Computed values

Task: estimate the LAK with a full core hole on r2SCAN geometries result for the mean spectrum of 8 random O atoms in non-crystalline In-Zn oxide of metal composition In:Zn = 1:3 (defect-free, quenched sample 7, 1 eV broadening, energy scale calibrated to ZnO's measured peak) (remark: such values missed their lab check; a learned potential made the glass).
Answer: oxygen K-edge photoabsorption onset (defined by σ reaching 0.25 Mb) 531.78 eV, O K-edge XAS centroid (528–548 eV) 538.45 eV and energy of the absorption maximum in the single-peaked O K-edge spectrum 534.5 eV

Q: What does r2SCAN with a full core hole give for an O atom (neighbours Zn at 1.94 Å (which has 4 O), Zn at 2.05 Å (5 O), In at 2.18 Å (5 O), In at 2.24 Å (6 O)) in non-crystalline In-Zn oxide of metal composition In:Zn = 1:2 (defect-free, quenched sample 5, 1 eV broadening, energy scale calibrated to ZnO's measured peak) (remark: such values missed their lab check; a learned potential made the glass)?
A: The oxygen K-edge photoabsorption onset (defined by σ reaching 0.25 Mb) is 531.78 eV, the O K-edge XAS centroid (528–548 eV) is 538.24 eV, the E_peak (O K-edge XAS, peak 1 of 3) is 534.0 eV, the O K-edge absorption peak energy (2nd of 3 peaks) is 538.1 eV and the O K-edge XAS peak energy E_peak (3rd of 3) is 543.9 eV.

Q: What does r2SCAN with a full core hole give for an O atom (neighbours Ga at 1.89 Å (which has 5 O), Zn at 1.97 Å (4 O), In at 2.04 Å (5 O)) in low-density amorphous structure of InGaZnO4 at 4.75 grams per cubic centimetre (defect-free, quenched sample 7, 1 eV broadening, energy scale calibrated to ZnO's measured peak) (remark: such values missed their lab check; a learned potential made the glass)?
A: The oxygen K-edge photoabsorption onset (defined by σ reaching 0.25 Mb) is 531.68 eV, the O K-edge XAS centroid (528–548 eV) is 538.98 eV, the E_peak (O K-edge XAS, peak 1 of 4) is 533.6 eV, the O K-edge absorption peak energy (2nd of 4 peaks) is 539.2 eV, the O K-edge XAS peak energy E_peak (3rd of 4) is 542.5 eV and the O K-edge XAS peak position (4th of 4 peaks) is 544.8 eV.

Task: estimate the r2SCAN with a full core hole result for an O atom (neighbours Ga at 1.82 Å (which has 4 O), In at 2.11 Å (5 O), In at 2.12 Å (6 O); 2.75 Å from the defect) at an O vacancy (charge +2; the missing O was bonded to 1 In and 2 Ga; nearest metals In at 2.2 Å, Ga at 2.4 Å, Ga at 3.2 Å, In at 3.7 Å and Ga at 3.8 Å) in amorphous oxide with a metal composition of In:Ga:Zn = 3:2:1 (1 eV broadening, energy scale calibrated to ZnO's measured peak) (remark: such values missed their lab check; a learned potential made the glass).
Answer: oxygen K-edge photoabsorption onset (defined by σ reaching 0.25 Mb) 531.84 eV, O K-edge XAS centroid (528–548 eV) 538.47 eV, E_peak (O K-edge XAS, peak 1 of 4) 533.9 eV, O K-edge absorption peak energy (2nd of 4 peaks) 535.8 eV, O K-edge XAS peak energy E_peak (3rd of 4) 541.1 eV and O K-edge XAS peak position (4th of 4 peaks) 546.5 eV

Task: estimate the r2SCAN with a full core hole result for an O atom (neighbours Ga at 1.78 Å (which has 4 O), Ga at 1.80 Å (4 O), Zn at 2.44 Å (5 O)) in non-crystalline Ga-Zn oxide of metal composition Ga:Zn = 1:2 (defect-free, quenched sample 7, rearranged to a lower form, 1 eV broadening, energy scale calibrated to ZnO's measured peak) (remark: such values missed their lab check; a learned potential made the glass).
Answer: oxygen K-edge photoabsorption onset (defined by σ reaching 0.25 Mb) 531.70 eV, O K-edge XAS centroid (528–548 eV) 538.55 eV, E_peak (O K-edge XAS, peak 1 of 3) 533.9 eV, O K-edge absorption peak energy (2nd of 3 peaks) 536.6 eV and O K-edge XAS peak energy E_peak (3rd of 3) 540.9 eV

Task: estimate the r2SCAN with half a core hole result for an O atom (of a hydroxyl; neighbours Ga at 1.91 Å (which has 4 O), Ga at 1.94 Å (5 O); H at 0.970 Å; 0.97 Å from the defect) at interstitial H (charge +1; as a hydroxyl; nearest metals Ga at 2.4 Å, Ga at 2.5 Å, Ga at 2.9 Å, Ga at 3.0 Å and Ga at 3.0 Å) in amorphous Ga-Zn oxide (Ga:Zn = 5:1) (1 eV broadening, energy scale calibrated to ZnO's measured peak) (remark: such values missed their lab check; a learned potential made the glass).
Answer: oxygen K-edge photoabsorption onset (defined by σ reaching 0.25 Mb) 534.40 eV, O K-edge XAS centroid (528–548 eV) 540.64 eV, E_peak (O K-edge XAS, peak 1 of 2) 537.3 eV and O K-edge absorption peak energy (2nd of 2 peaks) 544.2 eV

Task: estimate the r2SCAN with a full core hole result for an O atom (neighbours Ga at 1.84 Å (which has 4 O), Ga at 1.90 Å (4 O), In at 2.14 Å (5 O); 2.1 Å from the defect) at an O vacancy (charge +2; the missing O was bonded to 1 In, 2 Ga and 1 Zn; nearest metals In at 1.9 Å, Ga at 2.2 Å, Zn at 2.2 Å, Ga at 2.3 Å and Zn at 2.9 Å) in amorphous In-Ga-Zn oxide (In:Ga:Zn = 2:1:1) (1 eV broadening, energy scale calibrated to ZnO's measured peak) (remark: such values missed their lab check; a learned potential made the glass).
Answer: oxygen K-edge photoabsorption onset (defined by σ reaching 0.25 Mb) 531.78 eV, O K-edge XAS centroid (528–548 eV) 538.74 eV, E_peak (O K-edge XAS, peak 1 of 4) 534.6 eV, O K-edge absorption peak energy (2nd of 4 peaks) 537.4 eV, O K-edge XAS peak energy E_peak (3rd of 4) 539.1 eV and O K-edge XAS peak position (4th of 4 peaks) 542.6 eV

Task: estimate the r2SCAN with half a core hole result for an O atom (neighbours Ga at 1.84 Å (which has 4 O), Ga at 1.87 Å (5 O), In at 2.19 Å (5 O)) in amorphous oxide with a metal composition of In:Ga:Zn = 1:4:1 (defect-free, quenched sample 4, 1 eV broadening, energy scale calibrated to ZnO's measured peak) (remark: such values missed their lab check; a learned potential made the glass).
Answer: oxygen K-edge photoabsorption onset (defined by σ reaching 0.25 Mb) 532.25 eV, O K-edge XAS centroid (528–548 eV) 539.34 eV, E_peak (O K-edge XAS, peak 1 of 4) 534.9 eV, O K-edge absorption peak energy (2nd of 4 peaks) 537.8 eV, O K-edge XAS peak energy E_peak (3rd of 4) 541.2 eV and O K-edge XAS peak position (4th of 4 peaks) 545.9 eV

Task: estimate the r2SCAN with half a core hole result for an O atom (neighbours Ga at 1.92 Å (which has 4 O), In at 2.11 Å (5 O), In at 2.14 Å (6 O), Ga at 2.23 Å (6 O)) in non-crystalline In-Ga oxide of metal composition In:Ga = 1:2 (defect-free, quenched sample 2, 1 eV broadening, energy scale calibrated to ZnO's measured peak) (remark: such values missed their lab check; a learned potential made the glass).
Answer: oxygen K-edge photoabsorption onset (defined by σ reaching 0.25 Mb) 532.21 eV, O K-edge XAS centroid (528–548 eV) 539.00 eV, E_peak (O K-edge XAS, peak 1 of 3) 533.9 eV, O K-edge absorption peak energy (2nd of 3 peaks) 538.4 eV and O K-edge XAS peak energy E_peak (3rd of 3) 544.7 eV

Task: estimate the r2SCAN with half a core hole result for an O atom (of a hydroxyl; neighbours Ga at 1.88 Å (which has 4 O), Zn at 2.02 Å (4 O); H at 0.980 Å; 0.98 Å from the defect) at interstitial H (charge +1; as a hydroxyl; nearest metals Ga at 2.4 Å, Zn at 2.4 Å, Ga at 2.6 Å, Ga at 3.1 Å and Ga at 3.3 Å) in non-crystalline Ga-Zn oxide of metal composition Ga:Zn = 2:1 (1 eV broadening, energy scale calibrated to ZnO's measured peak) (remark: such values missed their lab check; a learned potential made the glass).
Answer: oxygen K-edge photoabsorption onset (defined by σ reaching 0.25 Mb) 533.87 eV, O K-edge XAS centroid (528–548 eV) 540.42 eV, E_peak (O K-edge XAS, peak 1 of 2) 535.7 eV and O K-edge absorption peak energy (2nd of 2 peaks) 540.2 eV

Q: What does r2SCAN with a full core hole give for an O atom (neighbours Ga at 1.82 Å (which has 5 O), Ga at 1.92 Å (5 O), Ga at 1.98 Å (5 O); 2.2 Å from the defect) at an O vacancy (charge 0; the missing O was bonded to 3 Ga; nearest metals Ga at 1.4 Å, Ga at 1.5 Å, Ga at 2.8 Å, Ga at 3.2 Å and Ga at 3.3 Å) in non-crystalline Ga2O3 (1 eV broadening, energy scale calibrated to ZnO's measured peak) (remark: such values missed their lab check; a learned potential made the glass)?
A: The oxygen K-edge photoabsorption onset (defined by σ reaching 0.25 Mb) is 533.05 eV, the O K-edge XAS centroid (528–548 eV) is 538.98 eV, the E_peak (O K-edge XAS, peak 1 of 3) is 535.0 eV, the O K-edge absorption peak energy (2nd of 3 peaks) is 538.6 eV and the O K-edge XAS peak energy E_peak (3rd of 3) is 540.8 eV.

Task: estimate the r2SCAN with half a core hole result for an O atom (neighbours Ga at 1.81 Å (which has 4 O), Ga at 1.90 Å (4 O), In at 2.13 Å (6 O); 3.4 Å from the defect) at an O vacancy (charge 0; the missing O was bonded to 1 In and 2 Ga; nearest metals In at 1.5 Å, Ga at 1.9 Å, In at 3.2 Å, Ga at 3.2 Å and Ga at 3.4 Å) in amorphous In-Ga oxide (In:Ga = 2:1) (1 eV broadening, energy scale calibrated to ZnO's measured peak) (remark: such values missed their lab check; a learned potential made the glass; includes a lasting rearrangement of the glass).
Answer: oxygen K-edge photoabsorption onset (defined by σ reaching 0.25 Mb) 532.81 eV, O K-edge XAS centroid (528–548 eV) 539.09 eV, E_peak (O K-edge XAS, peak 1 of 3) 535.1 eV, O K-edge absorption peak energy (2nd of 3 peaks) 538.2 eV and O K-edge XAS peak energy E_peak (3rd of 3) 543.6 eV

Task: estimate the r2SCAN with half a core hole result for an O atom (neighbours Zn at 1.97 Å (which has 4 O), Zn at 2.00 Å (4 O), In at 2.16 Å (6 O), In at 2.41 Å (5 O)) in non-crystalline In-Zn oxide of metal composition In:Zn = 2:1 (defect-free, quenched sample 5, 1 eV broadening, energy scale calibrated to ZnO's measured peak) (remark: such values missed their lab check; a learned potential made the glass).
Answer: oxygen K-edge photoabsorption onset (defined by σ reaching 0.25 Mb) 531.30 eV, O K-edge XAS centroid (528–548 eV) 538.43 eV, E_peak (O K-edge XAS, peak 1 of 3) 533.4 eV, O K-edge absorption peak energy (2nd of 3 peaks) 537.8 eV and O K-edge XAS peak energy E_peak (3rd of 3) 544.3 eV

Q: What does LAK with a full core hole on r2SCAN geometries give for an O atom (of a hydroxyl; neighbours In at 2.10 Å (which has 6 O), In at 2.27 Å (6 O), In at 2.48 Å (7 O); H at 0.973 Å; 0.97 Å from the defect) at interstitial H (charge +1; as a hydroxyl; nearest metals In at 2.4 Å, In at 2.4 Å, In at 2.5 Å, In at 2.7 Å and In at 3.5 Å) in non-crystalline In2O3 (1 eV broadening, energy scale calibrated to ZnO's measured peak) (remark: such values missed their lab check; a learned potential made the glass; the structure isn't a minimum in HSE06)?
A: The oxygen K-edge photoabsorption onset (defined by σ reaching 0.25 Mb) is 533.66 eV, the O K-edge XAS centroid (528–548 eV) is 538.99 eV, the E_peak (O K-edge XAS, peak 1 of 2) is 535.8 eV and the O K-edge absorption peak energy (2nd of 2 peaks) is 539.8 eV.

Task: estimate the r2SCAN with half a core hole result for an O atom (neighbours Zn at 1.99 Å (which has 4 O), In at 2.06 Å (5 O), In at 2.14 Å (6 O)) in amorphous oxide with a metal composition of In:Ga:Zn = 2:1:2 (defect-free, quenched sample 4, 1 eV broadening, energy scale calibrated to ZnO's measured peak) (remark: such values missed their lab check; a learned potential made the glass).
Answer: oxygen K-edge photoabsorption onset (defined by σ reaching 0.25 Mb) 530.99 eV, O K-edge XAS centroid (528–548 eV) 538.30 eV, E_peak (O K-edge XAS, peak 1 of 5) 532.6 eV, O K-edge absorption peak energy (2nd of 5 peaks) 534.4 eV, O K-edge XAS peak energy E_peak (3rd of 5) 536.2 eV and O K-edge XAS peak position (4th of 5 peaks) 538.5 eV

Q: What does r2SCAN with a full core hole give for an O atom (neighbours Ga at 1.83 Å (which has 4 O), In at 2.12 Å (4 O), In at 2.13 Å (4 O); 2.69 Å from the defect) at an O vacancy (charge 0; the missing O was bonded to 3 In; nearest metals In at 1.4 Å, In at 2.1 Å, In at 2.2 Å, Ga at 3.1 Å and Zn at 3.3 Å) in amorphous oxide with a metal composition of In:Ga:Zn = 2:3:1 (1 eV broadening, energy scale calibrated to ZnO's measured peak) (remark: such values missed their lab check; a learned potential made the glass)?
A: The oxygen K-edge photoabsorption onset (defined by σ reaching 0.25 Mb) is 531.23 eV, the O K-edge XAS centroid (528–548 eV) is 538.35 eV, the E_peak (O K-edge XAS, peak 1 of 4) is 531.9 eV, the O K-edge absorption peak energy (2nd of 4 peaks) is 534.7 eV, the O K-edge XAS peak energy E_peak (3rd of 4) is 536.4 eV and the O K-edge XAS peak position (4th of 4 peaks) is 543.8 eV.

Q: What does r2SCAN with a full core hole give for an O atom (neighbours In at 2.00 Å (which has 5 O), In at 2.12 Å (5 O), In at 2.15 Å (6 O)) in amorphous oxide with a metal composition of In:Ga:Zn = 4:1:1 (defect-free, quenched sample 6, 1 eV broadening, energy scale calibrated to ZnO's measured peak) (remark: such values missed their lab check; a learned potential made the glass)?
A: The oxygen K-edge photoabsorption onset (defined by σ reaching 0.25 Mb) is 530.92 eV, the O K-edge XAS centroid (528–548 eV) is 538.53 eV, the E_peak (O K-edge XAS, peak 1 of 4) is 532.7 eV, the O K-edge absorption peak energy (2nd of 4 peaks) is 535.7 eV, the O K-edge XAS peak energy E_peak (3rd of 4) is 538.3 eV and the O K-edge XAS peak position (4th of 4 peaks) is 545.7 eV.

Task: estimate the r2SCAN with half a core hole result for a random O atom in non-crystalline In-Zn oxide of metal composition In:Zn = 5:1 (defect-free) (remark: such values missed their lab check; a learned potential made the glass).
Answer: ⟨E_onset⟩ of the O K edge (mean of 56 sites, σ_abs = 0.25 Mb, broadening 1 eV, aligned to exp. ZnO peak) 531.32 eV, lower end of the range of oxygen K-edge onsets across 56 sites (defined at 0.25 Mb, 1 eV spectral broadening, energy axis calibrated with the measured ZnO peak) 530.52 eV, onset energy E_onset of the O K absorption edge at 0.25 Mb (largest of 56 site values, 1 eV broadening, calibrated against the measured ZnO peak) 532.00 eV, standard deviation (1σ) of the O K-edge absorption onset over 56 sites 0.31 eV, photon energy at which the O K-edge cross-section first reaches 0.25 Mb, averaged over the 3 sites bonded to 2 In and 2 Zn (1 eV broadening, calibrated to the measured ZnO peak) 531.50 eV and site-averaged O K-edge XANES onset energy (17 sites with 3 In nearest neighbors, 0.25 Mb cross-section criterion, 1 eV broadening, energy scale aligned with the measured ZnO peak) 531.08 eV

Q: What does LAK with a full core hole on r2SCAN geometries give for an O atom (neighbours Zn at 1.89 Å (which has 3 O), Zn at 1.91 Å (3 O), Zn at 1.95 Å (4 O), Zn at 2.13 Å (4 O); 2.73 Å from the defect) at an O vacancy (charge +2; the missing O was bonded to 1 Ga and 2 Zn; nearest metals Ga at 2.3 Å, Zn at 2.4 Å, Zn at 2.9 Å, Ga at 2.9 Å and Ga at 3.1 Å) in non-crystalline Ga-Zn oxide of metal composition Ga:Zn = 1:1 (1 eV broadening, energy scale calibrated to ZnO's measured peak) (remark: such values missed their lab check; a learned potential made the glass)?
A: The oxygen K-edge photoabsorption onset (defined by σ reaching 0.25 Mb) is 531.77 eV, the O K-edge XAS centroid (528–548 eV) is 538.54 eV, the E_peak (O K-edge XAS, peak 1 of 2) is 533.0 eV and the O K-edge absorption peak energy (2nd of 2 peaks) is 536.6 eV.

Task: estimate the LAK with a full core hole on r2SCAN geometries result for an O atom (neighbours Zn at 1.90 Å (which has 4 O), Zn at 1.93 Å (4 O), In at 2.14 Å (5 O)) in amorphous oxide with a metal composition of In:Ga:Zn = 1:1:2 (defect-free, quenched sample 5, 1 eV broadening, energy scale calibrated to ZnO's measured peak) (remark: such values missed their lab check; a learned potential made the glass).
Answer: oxygen K-edge photoabsorption onset (defined by σ reaching 0.25 Mb) 531.08 eV, O K-edge XAS centroid (528–548 eV) 538.13 eV, E_peak (O K-edge XAS, peak 1 of 2) 534.1 eV and O K-edge absorption peak energy (2nd of 2 peaks) 536.9 eV

Q: What does r2SCAN with a full core hole give for an O atom (neighbours Ga at 1.83 Å (which has 4 O), Ga at 1.85 Å (4 O), Zn at 1.96 Å (4 O)) in amorphous In-Ga-Zn oxide (In:Ga:Zn = 1:3:2) (defect-free, quenched sample 7, 1 eV broadening, energy scale calibrated to ZnO's measured peak) (remark: such values missed their lab check; a learned potential made the glass)?
A: The oxygen K-edge photoabsorption onset (defined by σ reaching 0.25 Mb) is 532.89 eV, the O K-edge XAS centroid (528–548 eV) is 538.72 eV, the E_peak (O K-edge XAS, peak 1 of 2) is 535.3 eV and the O K-edge absorption peak energy (2nd of 2 peaks) is 537.9 eV.

Q: What does LAK with a full core hole on r2SCAN geometries give for an O atom (neighbours Zn at 1.95 Å (which has 4 O), In at 2.10 Å (6 O), In at 2.12 Å (6 O), Zn at 2.34 Å (5 O)) in non-crystalline In-Zn oxide of metal composition In:Zn = 1:1 (defect-free, quenched sample 5, 1 eV broadening, energy scale calibrated to ZnO's measured peak) (remark: such values missed their lab check; a learned potential made the glass)?
A: The oxygen K-edge photoabsorption onset (defined by σ reaching 0.25 Mb) is 531.69 eV, the O K-edge XAS centroid (528–548 eV) is 538.10 eV, the E_peak (O K-edge XAS, peak 1 of 3) is 533.9 eV, the O K-edge absorption peak energy (2nd of 3 peaks) is 538.0 eV and the O K-edge XAS peak energy E_peak (3rd of 3) is 540.5 eV.

Task: estimate the r2SCAN with half a core hole result for an O atom (neighbours Ga at 1.91 Å (which has 4 O), In at 2.11 Å (5 O), In at 2.26 Å (6 O), In at 2.30 Å (6 O)) in amorphous In-Ga-Zn oxide (In:Ga:Zn = 10:1:1) (defect-free, quenched sample 6, 1 eV broadening, energy scale calibrated to ZnO's measured peak) (remark: such values missed their lab check; a learned potential made the glass).
Answer: oxygen K-edge photoabsorption onset (defined by σ reaching 0.25 Mb) 532.02 eV, O K-edge XAS centroid (528–548 eV) 538.61 eV, E_peak (O K-edge XAS, peak 1 of 2) 534.0 eV and O K-edge absorption peak energy (2nd of 2 peaks) 537.7 eV

Q: What does r2SCAN with half a core hole give for an O atom (neighbours Zn at 1.89 Å (which has 4 O), Zn at 1.96 Å (4 O), Zn at 1.99 Å (4 O), Zn at 2.00 Å (4 O)) in non-crystalline Ga-Zn oxide of metal composition Ga:Zn = 1:5 (defect-free, quenched sample 1, 1 eV broadening, energy scale calibrated to ZnO's measured peak) (remark: such values missed their lab check; a learned potential made the glass)?
A: The oxygen K-edge photoabsorption onset (defined by σ reaching 0.25 Mb) is 532.34 eV, the O K-edge XAS centroid (528–548 eV) is 538.91 eV, the E_peak (O K-edge XAS, peak 1 of 2) is 535.3 eV and the O K-edge absorption peak energy (2nd of 2 peaks) is 543.4 eV.

Task: estimate the LAK with a full core hole on r2SCAN geometries result for an O atom (neighbours Zn at 1.94 Å (which has 4 O), Zn at 1.95 Å (4 O), Zn at 1.97 Å (3 O), Zn at 2.01 Å (3 O); 2.65 Å from the defect) at an O vacancy (charge 0; the missing O was bonded to 4 Zn; nearest metals Zn at 1.5 Å, Zn at 1.8 Å, Zn at 2.0 Å, Zn at 2.4 Å and Zn at 3.2 Å) in non-crystalline In-Zn oxide of metal composition In:Zn = 1:5 (1 eV broadening, energy scale calibrated to ZnO's measured peak) (remark: such values missed their lab check; a learned potential made the glass).
Answer: oxygen K-edge photoabsorption onset (defined by σ reaching 0.25 Mb) 531.99 eV, O K-edge XAS centroid (528–548 eV) 538.37 eV and energy of the absorption maximum in the single-peaked O K-edge spectrum 534.7 eV

Task: estimate the r2SCAN with half a core hole result for an O atom (neighbours Zn at 1.98 Å (which has 5 O), Zn at 2.03 Å (4 O), In at 2.18 Å (6 O), In at 2.25 Å (6 O)) in amorphous oxide with a metal composition of In:Ga:Zn = 5:1:6 (defect-free, quenched sample 7, 1 eV broadening, energy scale calibrated to ZnO's measured peak) (remark: such values missed their lab check; a learned potential made the glass).
Answer: oxygen K-edge photoabsorption onset (defined by σ reaching 0.25 Mb) 531.56 eV, O K-edge XAS centroid (528–548 eV) 538.75 eV, E_peak (O K-edge XAS, peak 1 of 3) 534.3 eV, O K-edge absorption peak energy (2nd of 3 peaks) 539.5 eV and O K-edge XAS peak energy E_peak (3rd of 3) 543.9 eV

Task: estimate the LAK with a full core hole on r2SCAN geometries result for an O atom (neighbours In at 2.08 Å (which has 5 O), In at 2.11 Å (4 O), In at 2.15 Å (5 O); 2.4 Å from the defect) at an O vacancy (charge 0; the missing O was bonded to 4 In; nearest metals In at 1.7 Å, In at 2.1 Å, In at 2.2 Å, In at 2.4 Å and Ga at 3.4 Å) in amorphous oxide with a metal composition of In:Ga:Zn = 3:1:2 (1 eV broadening, energy scale calibrated to ZnO's measured peak) (remark: such values missed their lab check; a learned potential made the glass; includes a lasting rearrangement of the glass).
Answer: oxygen K-edge photoabsorption onset (defined by σ reaching 0.25 Mb) 530.61 eV, O K-edge XAS centroid (528–548 eV) 538.17 eV, E_peak (O K-edge XAS, peak 1 of 4) 532.8 eV, O K-edge absorption peak energy (2nd of 4 peaks) 534.5 eV, O K-edge XAS peak energy E_peak (3rd of 4) 537.7 eV and O K-edge XAS peak position (4th of 4 peaks) 544.2 eV

Task: estimate the r2SCAN with a full core hole result for an O atom (neighbours Ga at 1.88 Å (which has 5 O), In at 2.08 Å (6 O), In at 2.22 Å (6 O)) in amorphous oxide with a metal composition of In:Ga:Zn = 4:2:3 (defect-free, quenched sample 5, 1 eV broadening, energy scale calibrated to ZnO's measured peak) (remark: such values missed their lab check; a learned potential made the glass).
Answer: oxygen K-edge photoabsorption onset (defined by σ reaching 0.25 Mb) 531.55 eV, O K-edge XAS centroid (528–548 eV) 538.34 eV, E_peak (O K-edge XAS, peak 1 of 3) 533.5 eV, O K-edge absorption peak energy (2nd of 3 peaks) 538.7 eV and O K-edge XAS peak energy E_peak (3rd of 3) 542.8 eV

Q: What does LAK with a full core hole on r2SCAN geometries give for a hydroxyl's O at interstitial H (charge +1) in non-crystalline In-Ga oxide of metal composition In:Ga = 1:1 (remark: such values missed their lab check; a learned potential made the glass; some sites include a lasting rearrangement of the glass)?
A: The site-averaged O K-edge XANES onset energy (5 sites with 3 In nearest neighbors, 0.25 Mb cross-section criterion, 1 eV broadening, energy scale aligned with the measured ZnO peak) is 533.43 eV, the photon energy at which the O K-edge cross-section first reaches 0.25 Mb, averaged over the 9 sites bonded to 1 In and 1 Ga (1 eV broadening, calibrated to the measured ZnO peak) is 533.23 eV, the 32-site mean of the normalised first moment M_1/M_0 of the O K-edge XAS (528–548 eV integration window, 1 eV broadening, calibrated against the measured ZnO peak) is 539.52 eV, the normalized first moment of the O K-edge XAS over 528–548 eV (1 eV broadening, energy axis aligned to the experimental ZnO peak, lowest of 32 sites) is 538.66 eV, the centre of gravity of the oxygen K-edge X-ray absorption from 528 to 548 eV, with 1 eV broadening and the energy scale set by the measured ZnO peak, largest of 32 site values is 540.05 eV and the 1-sigma spread of the intensity-weighted mean energy of the O K-edge absorption over 32 sites is 0.32 eV.

Q: What does LAK with a full core hole on r2SCAN geometries give for an O atom (neighbours Zn at 2.00 Å (which has 4 O), In at 2.18 Å (6 O), In at 2.22 Å (6 O), In at 2.25 Å (5 O)) in amorphous oxide with a metal composition of In:Ga:Zn = 5:1:3 (defect-free, quenched sample 5, 1 eV broadening, energy scale calibrated to ZnO's measured peak) (remark: such values missed their lab check; a learned potential made the glass)?
A: The oxygen K-edge photoabsorption onset (defined by σ reaching 0.25 Mb) is 531.26 eV, the O K-edge XAS centroid (528–548 eV) is 538.29 eV, the E_peak (O K-edge XAS, peak 1 of 2) is 532.7 eV and the O K-edge absorption peak energy (2nd of 2 peaks) is 538.0 eV.

Q: What does r2SCAN with half a core hole give for an O atom (of a hydroxyl; neighbours Zn at 2.09 Å (which has 4 O), In at 2.16 Å (6 O), Zn at 2.18 Å (6 O); H at 0.977 Å; 0.98 Å from the defect) at interstitial H (charge +1; as a hydroxyl; nearest metals Zn at 2.4 Å, Zn at 2.6 Å, In at 2.7 Å, In at 2.7 Å and In at 2.8 Å) in amorphous oxide with a metal composition of In:Ga:Zn = 2:2:1 (1 eV broadening, energy scale calibrated to ZnO's measured peak) (remark: such values missed their lab check; a learned potential made the glass)?
A: The oxygen K-edge photoabsorption onset (defined by σ reaching 0.25 Mb) is 533.43 eV, the O K-edge XAS centroid (528–548 eV) is 540.06 eV, the E_peak (O K-edge XAS, peak 1 of 4) is 537.0 eV, the O K-edge absorption peak energy (2nd of 4 peaks) is 539.6 eV, the O K-edge XAS peak energy E_peak (3rd of 4) is 541.6 eV and the O K-edge XAS peak position (4th of 4 peaks) is 545.0 eV.

Task: estimate the r2SCAN with half a core hole result for an O atom (neighbours Ga at 1.89 Å (which has 4 O), Zn at 1.96 Å (4 O), Zn at 2.07 Å (4 O), In at 2.38 Å (3 O); 3.18 Å from the defect) at an O vacancy (charge 0; the missing O was bonded to 2 In and 2 Zn; nearest metals In at 1.6 Å, Zn at 1.8 Å, In at 2.3 Å, Zn at 2.5 Å and Zn at 3.4 Å) in amorphous oxide with a metal composition of In:Ga:Zn = 2:1:3 (1 eV broadening, energy scale calibrated to ZnO's measured peak) (remark: such values missed their lab check; a learned potential made the glass).
Answer: oxygen K-edge photoabsorption onset (defined by σ reaching 0.25 Mb) 531.60 eV, O K-edge XAS centroid (528–548 eV) 538.68 eV, E_peak (O K-edge XAS, peak 1 of 3) 536.2 eV, O K-edge absorption peak energy (2nd of 3 peaks) 539.3 eV and O K-edge XAS peak energy E_peak (3rd of 3) 546.2 eV